Computed values

An O vacancy defect in zircon-type HfSiO₄ (total magnetic moment 1 μB for q = -1 and 0 μB for q = -2) was studied in DD-r2SCAN (remark: one charge is never the lowest (negative U); the spin is unsure; a lower electronic state was found), where its ΔQ in the one-dimensional configuration coordinate diagram (-1/-2) equals 3.42 amu^½ Å and its peak atomic displacement for the -1/-2 charge-state pair equals 0.23 Å.
A N interstitial defect paired with a H interstitial defect in monoclinic HfO₂ (M_tot = 1 μ_B at q = +3, M_tot = 0 μ_B at q = +2, metastable state at q = +2) was studied in HSE06 (remark: the pair isn't bound at some charges), where its ΔQ in the one-dimensional configuration coordinate diagram (+3/+2) equals 3.54 amu^½ Å and its peak atomic displacement for the +3/+2 charge-state pair equals 0.39 Å.
K substituting for Zn in wurtzite ZnO (total magnetic moment 1 μB for q = 0 and 0 μB for q = -1) was studied in DD-r2SCAN, where its ΔQ in the one-dimensional configuration coordinate diagram (0/-1) equals 3.14 amu^½ Å and its peak atomic displacement for the 0/-1 charge-state pair equals 0.19 Å.
Te on O's site in β-Ga2O3 (C2/m) (on the O site with 3 Ga neighbours at a mean 1.91 Å, net spin 1 μB at charge +5 and 0 μB at charge +4) was studied in r2SCAN (remark: it has rearranged away from the named sites; one charge is never the lowest (negative U); the same atoms are lower as another defect; an unsure charge correction), where its ΔQ in the one-dimensional configuration coordinate diagram (+5/+4) equals 4.14 amu^½ Å and its peak atomic displacement for the +5/+4 charge-state pair equals 0.28 Å.
A vacancy of O in hexagonal La2O3 (P-3m1) (on the O site with 6 La neighbours at a mean 2.73 Å, net spin 0 μB at charge +2 and 1 μB at charge +1, in a metastable form at charge +2) was studied in r2SCAN, where its ΔQ in the one-dimensional configuration coordinate diagram (+2/+1) equals 3.84 amu^½ Å and its peak atomic displacement for the +2/+1 charge-state pair equals 0.21 Å.
A Si vacancy defect paired with F substituting for C in 4H-SiC (Si_h–C_k site pair, total magnetization 1 μ_B (q = +2) and 2 μ_B (q = +1)) was studied in HISS (remark: may be a broken-symmetry spin state), where its ΔQ in the one-dimensional configuration coordinate diagram (+2/+1) equals 0.76 amu^½ Å and its peak atomic displacement for the +2/+1 charge-state pair equals 0.07 Å.
Within r2SCAN, a Ga vacancy defect paired with B substituting for Ga in wurtzite GaN (total magnetic moment 1 μB for q = -2 and 0 μB for q = -3) is found to have a ΔQ in the one-dimensional configuration coordinate diagram (-2/-3) of 1.39 amu^½ Å and a peak atomic displacement for the -2/-3 charge-state pair of 0.10 Å.
Within HSE06, a vanadium interstitial defect in zincblende SiGe (F4̄3m, cubic) (chemically ordered alloy, total spin moment of 2 μ_B in the +1 charge state and 1 μ_B in the 0 charge state, with the +1 state in a metastable geometry) (remark: a lower electronic state was found; the spin is unsure) is found to have a ΔQ in the one-dimensional configuration coordinate diagram (+1/0) of 1.71 amu^½ Å and a peak atomic displacement for the +1/0 charge-state pair of 0.09 Å.
Within HISS, a C interstitial defect in wurtzite AlN (M_tot = 2 μ_B at q = 0, M_tot = 1 μ_B at q = -1, metastable state at q = 0) (remark: the spin is unsure) is found to have a ΔQ in the one-dimensional configuration coordinate diagram (0/-1) of 1.90 amu^½ Å and a peak atomic displacement for the 0/-1 charge-state pair of 0.28 Å.
Within HSE06, H interstitial near the GeO₂–Ge(001) interface (1.7 Å inside a-GeO₂ from interface 1, coordinated by 1 O (q = +1) or 1 H (q = -1)) (remark: one site in one model; a metastable level; its rebonding leaves an atom further out short of a bond; the defect moves or rebonds away from this site; the H stays a proton, with its electrons on the stack's own atoms; its depth differs with its charge; this method missed its lab check; includes rebonding) is found to have a ΔQ = (Σ mi ΔR_i²)^½ between charge states 0 and -1 of 11.9 amu^½ Å.
Within HSE06, interstitial H near the interface of amorphous Al2O3 on amorphous SiO2 (5.1 Å into the amorphous SiO2 from interface 1, bonded to 1 O at charge +1, bonded to 1 Si at charge -1) (remark: one site in one model; its depth differs with its charge; this method missed its lab check; includes rebonding) is found to have a ΔQ = (Σ mi ΔR_i²)^½ between charge states +1 and -1 of 16.4 amu^½ Å.
A Mn interstitial defect in Ge-I (total magnetic moment 5 μB for q = +2 and 4 μB for q = +1) was studied in r2SCAN, where its ΔQ in the one-dimensional configuration coordinate diagram (+2/+1) equals 1.66 amu^½ Å and its peak atomic displacement for the +2/+1 charge-state pair equals 0.08 Å.
Within r2SCAN, Se substituting for N in beta-Si₃N₄ (N site in a shell of 3 Si, mean radius 1.74 Å, charge states -2 and -3 with net moments of 1 μB and 0 μB respectively) (remark: it has rearranged away from the named sites; one charge is never the lowest (negative U)) is found to have a ΔQ in the one-dimensional configuration coordinate diagram (-2/-3) of 6.97 amu^½ Å and a peak atomic displacement for the -2/-3 charge-state pair of 0.59 Å.
An O vacancy defect in monoclinic ZrO₂ (P2₁/c, monoclinic) (O site in a shell of 4 Zr, mean radius 2.21 Å, charge states 0 and -1 with net moments of 0 μB and 1 μB respectively) was studied in r2SCAN, where its ΔQ in the one-dimensional configuration coordinate diagram (0/-1) equals 1.42 amu^½ Å and its peak atomic displacement for the 0/-1 charge-state pair equals 0.09 Å.
Ir substituting for Al in α-Al₂O₃ (total magnetic moment 1 μB for q = +1 and 0 μB for q = 0) was studied in r2SCAN, where its ΔQ in the one-dimensional configuration coordinate diagram (+1/0) equals 0.87 amu^½ Å and its peak atomic displacement for the +1/0 charge-state pair equals 0.07 Å.
Within HISS, an O vacancy defect paired with Sn substituting for In in InGaZnO₄ (P2/m, monoclinic) (in the cation-ordered cell, at the In site with 6 O nearest neighbours (average bond 2.19 Å) and the O site with 3 In and 1 Zn nearest neighbours (average bond 2.12 Å), spin moment 1 μB for charge +2 and 0 μB for charge +1) (remark: one charge is never the lowest (negative U); the pair isn't bound at some charges) is found to have a ΔQ in the one-dimensional configuration coordinate diagram (+2/+1) of 3.64 amu^½ Å and a peak atomic displacement for the +2/+1 charge-state pair of 0.23 Å.
Ir substituting for Si in α-quartz SiO₂ (M_tot = 0 μ_B at q = +1, M_tot = 1 μ_B at q = 0, metastable state at q = 0) was studied in DD-r2SCAN, where its ΔQ in the one-dimensional configuration coordinate diagram (+1/0) equals 4.27 amu^½ Å and its peak atomic displacement for the +1/0 charge-state pair equals 0.35 Å.
Pt substituting for Hf in HfZrO₄ (Pc, monoclinic) (total magnetic moment 1 μB for q = -3 and 0 μB for q = -4) was studied in HSE06 (remark: it has rearranged away from the named sites; one charge is never the lowest (negative U)), where its ΔQ in the one-dimensional configuration coordinate diagram (-3/-4) equals 12.97 amu^½ Å and its peak atomic displacement for the -3/-4 charge-state pair equals 0.84 Å.
A Mg interstitial defect in diamond cubic Si (Fd3̄m, cubic) (total magnetic moment 1 μB for q = +1 and 0 μB for q = 0) was studied in HISS (remark: depends on the cell's size), where its ΔQ in the one-dimensional configuration coordinate diagram (+1/0) equals 0.15 amu^½ Å and its peak atomic displacement for the +1/0 charge-state pair equals 0.00 Å.
a near-interface oxygen vacancy at SiO₂/4H-SiC(112̄0) (a-SiO₂ side, 2.0 Å from interface 1, site with 2 Si nearest neighbors) was studied in HSE06 (remark: one site in one model; the defect moves or rebonds away from this site; a nearby site is lower; a lower state of another sort isn't counted; not converged with the cell's size; this method missed its lab check; includes rebonding), where its ΔQ = (Σ mi ΔR_i²)^½ between charge states 0 and -2 equals 13.2 amu^½ Å.